Crystal & Space group & Functional & Remark & Result \\
\hline
CuAg$_{2}$AsSe$_{4}$ & No. 82 & r²SCAN+rVV10 & - & net magnetic moment μ 0.0 Bohr magnetons per atom \\
CuTi$_{2}$Si$_{2}$ & No. 12 & r2SCAN & - & λ$_{ep}$⟨(ħω)²⟩ in r²SCAN, including any correction for spin–orbit coupling 238 meV²; Allen-Dynes logarithmic average frequency ω$_{ln}$ (r2SCAN, any SOC correction included) 23.9 meV \\
Bi$_{2}$ZnTi$_{4}$ & No. 140 & r2SCAN & - & cell volume per atom 20 Å3/atom \\
Nb$_{2}$Ta$_{2}$Ti & No. 166 & linear response in PBEsol, with spin-orbit coupling & - & λ with SOC 1.19 \\
CaTe2O5 & P21/c & Boltzmann equation in r²SCAN & - & proportion of κ$_{L}$ due to wave-like phonon tunnelling at room temperature (Boltzmann equation, r2SCAN) 29.68 %; highest-to-lowest directional ratio of lattice thermal conductivity κ$_{l}$ at room temperature obtained by solving the BTE with r2SCAN force constants 1.74; lattice thermal conductivity along the least conductive direction at room temperature (BTE, r2SCAN) 1.06 W/mK; average phonon broadening relative to mode frequency at room temperature from the BTE with the r2SCAN functional 4.42 %; κ$_{l}$,avg at room temperature (r²SCAN) 1.35 W/mK \\
Mg$_{2}$Ag$_{3}$SbO$_{6}$ & No. 167 & HSE06 with spin-orbit coupling & - & conduction-band density of states mass m$_{d}$* on the n-type side 0.49 m0; calculated smallest vertical gap relative to the band gap E$_{g}$ 0.00 eV \\
Sn$_{3}$HgSbP & No. 11 & r²SCAN+rVV10 & - & crystallographic density D$_{x}$ 7.26 g/cc; signed distance to the hull of all other phases (positive above) 83 meV atom⁻¹; atomisation energy per atom 2.86 eV per atom; N(E$_{F}$) 0.30 per eV per atom \\
MnCrB$_{3}$ & No. 63 & r2SCAN & the magnetic order is undecided & net magnetic moment μ 0.0 Bohr magnetons per atom \\